DFT results

Within r2SCAN meta-GGA, trigonal sodium calcium manganese telluride (NaCa₆Mn₇Te₁₄) in P3̄ is found to have a formation energy of -1.12 eV/atom.
triclinic Sb₂Se₅Si in P1̄ was studied in HSE06+D3, where its formation energy equals -0.31 eV/atom.